{"formula": "gaseous tBuNHNH2", "case": "name: tert-butylhydrazine", "xc": "CCSD(T)//ωB97X-D3(BJ)", "vertical ionization energy [eV]": 9.01, "adiabatic ionization energy [eV]": 7.33}
{"formula": "Ge1 Si1", "sg": "F-43m, no. 216", "case": "recoil event initiated on the silicon sublattice, single 9.95 eV recoil event, 4 Ge nearest neighbours, 144-atom supercell at 0 K, initial velocity ~3° from [-1-1-1] and 68° from the vector to one of those neighbours, aimed to miss the Ge atom 4.1 Å ahead by 2.1 Å", "xc": "r²SCAN molecular dynamics", "kinetic energy of the struck atom (at 38.26 fs) [eV]": 3.35, "kinetic energy of the struck atom (at 55.08 fs) [eV]": 1.32, "kinetic energy of the struck atom (at 82.45 fs) [eV]": 0.49, "kinetic energy of the struck atom (at 127.17 fs) [eV]": 0.52, "kinetic energy of the struck atom (at 186.79 fs) [eV]": 0.02, "kinetic energy of the struck atom (at 276.22 fs) [eV]": 0.01}
{"formula": "B1 N1", "sg": "P63mc, no. 186", "case": "γ-line for a rigid shift of 1/3[-12-10] on the (10-10) plane, d = 1.47 Å between the atomic planes on either side of the cut", "xc": "HSE06 on r²SCAN geometries", "remark": "not checked against measurements; the true top may lie between two points", "unstable stacking fault energy (also relaxed sideways) [mJ/m²]": 4270}
{"formula": "the reaction CF2C(O)CHC(CF2)O* → CF2C(O)CHC(CF)O* + F* on Cu(111)", "xc": "r²SCAN+rVV10//rev-vdW-DF2", "remark": "the same calculation in rev-vdW-DF2 missed its lab check", "activation barrier from the adsorbed reactant [eV]": 0.93}